[ωB97M-V//ωB97X-D3(BJ)] gas-phase proton-transfer reaction W(CH3O)2Cl3 + CH3OH → W(CH3O)3Cl2 + HCl (remark: this method missed its lab check on transition metals' reaction enthalpies; strong spin-orbit coupling is left out): ΔH_r(T = 298 K) = 5.1 kJ/mol, molar Gibbs energy change on reaction at 100 °C and a pressure of 1 bar = 12.8 kJ/mol, molar Gibbs energy change on reaction at 200 °C and a pressure of 1 bar = 15.0 kJ/mol, molar Gibbs energy change on reaction at 300 °C and a pressure of 1 bar = 17.1 kJ/mol, molar Gibbs energy change on reaction at 400 °C and a pressure of 1 bar = 19.1 kJ/mol
[PW6B95-D3(BJ)//ωB97X-D3(BJ)] the gas-phase protolysis Pt(MeCp)(CH3)3 + HBr → Pt(CH3)3Br + MeCpH, MeCpH: 1-methylcyclopentadiene (remark: the same calculation in ωB97M-V missed its lab check on transition metals' reaction enthalpies): ΔH_r(T = 298 K) = 25.2 kJ/mol